First-principles data

r²SCAN predicts that Sr3Ca5N4Se (Cm) (remark: doubtful: the cell and its end members may not have kept one structure) has an energy of mixing ΔE_mix (reference states: Ca8N4Se and Sr8N4Se, both in space group F-43m) of -13.88 meV per atom.
HSE gives Ca3Sr5N4Se (Cm) (remark: doubtful: the cell and its end members may not have kept one structure) an energy of mixing ΔE_mix (reference states: Ca8N4Se and Sr8N4Se, both in space group F-43m) of -11.55 meV per atom.